compound; symmetry; system; method; result; lab value
Gd7Sc8RuO16; Pm; -; DFT-r2SCAN; bulk modulus B 108 GPa; -
ZrOTe; P4/nmm; -; r2SCAN+D4; volume 20.2 A^3/atom; -
Bi5O4F7; Aea2; -; DFT-HSE06; calculated direct gap Eg^dir 4.42 eV; -
Mg36MoIr17; P4/mmm; -; DFT-r2SCAN; "modulus of rigidity 52 GPa; modulus of elasticity in tension 128 GPa"; -
MgGeAs2; I-42d; (116) surface; DFT-r2SCAN; surface energy per unit area 0.74 J/m²; -
zinc thiogallate (ZnGa2S4); P-42m; -; DFT-r2SCAN; "mass per unit volume 3.81 g cm⁻³; energy relative to competing phases 9 meV/atom; cohesive energy Ec 3.57 eV per atom"; ZnGa2S4 (defect chalcopyrite or defect stannite): density = 3.7 g/cm³ (298 K)
perovskite yttrium orthoferrite; -; -; r2SCAN+U; bulk modulus B 194 GPa; -
Tl2HgSnTe4(100) slab; I-42m; -; r2SCAN+rVV10; E_vac − E_VBM 5.36 eV; -
FeCu3Al4(104) slab; P4/mmm; -; DFT-r2SCAN; "energy of adsorption of H2O (r²SCAN meta-GGA) -0.43 eV; energy of adsorption of NH3 (r²SCAN meta-GGA) -0.78 eV; r2SCAN adsorption energy difference (H2O minus NH3) 0.352 eV"; -
KCu2TaSe4; Ama2; -; DFT-r2SCAN; bulk modulus B 23 GPa; -
suredaite (PbSnS3); -; -; r2SCAN+rVV10; volume 23.5 A^3/atom; -
Ru15CuB24; P3m1; -; DFT-r2SCAN; E_form -0.29 eV per atom; -
Sr2Al2SiO7; P21; -; r2SCAN+rVV10; bulk modulus B 108 GPa; -
Mg3Hg2Se5(10-2) slab; C2; -; r2SCAN+rVV10; surface energy per unit area 0.50 J/m²; -
BeCdSn2P4; I-4; -; DFT-HSE06; "calculated direct gap Eg^dir 1.62 eV; calculated band-gap energy (incl. SOC) 1.58 eV"; -
Mg2HgS3; Cmc21; -; DD-r2SCANH with spin-orbit coupling; energy by which the lowest direct gap exceeds the band gap with the DD-r2SCANH functional 0.00 eV; -